According to hybrid DFT (HSE06), Al_Mg (site 2 of 3) in tetragonal Mg5RhCu4 (#123) (substitution level 1/20) has a density of states within about 0.4 eV of the Fermi level of 0.263 states/eV per atom.

At the DFT (r2SCAN) level, Ge_C in hexagonal HfZrCS (#187) (substitution level 1/8) shows a density of states within about 0.4 eV of the Fermi level of 0.231 states/eV per atom.

At the BEEF-vdW level, Zn_Pt in tetragonal RuRh2Pt (#139) (12.5% Zn-doped) shows a density of states within about 0.4 eV of the Fermi level of 1.257 states/eV per atom.

At the DFT-PBEsol level, monoclinic ScMnCo2C (#10) shows a density of states within about 0.4 eV of the Fermi level of 0.767 states/eV per atom, a spin polarisation near the Fermi level of -44.18 % and a largest spin moment on one atom of 1.099 μB.